CoH(PF3) on Co/Si-terminated CoSi2(110) by rev-vdW-DF2 → adsorbate Co–H bond length 1.71 Å
O interstitial near the SiO2/4H-SiC(11-20) interface, 0.8 Å into the amorphous SiO2 from interface 1, bonded to 2 Si at charge 0, bonded to 2 Si at charge -2 by HSE06 (remark: one site in one model; a metastable level; its rebonding leaves an atom further out short of a bond; the defect moves or rebonds away from this site; its depth differs with its charge; this method missed its lab check) → trap energy ET − EV for the 0/-1 transition, with EV of 4H-SiC 2.28 eV, 0/-1 transition level below the CBM of 4H-SiC 0.85 eV, (0/-1) charge transition level above the VBM of amorphous SiO2 4.67 eV, depth of the (0/-1) defect level below the conduction band edge of amorphous SiO2 2.80 eV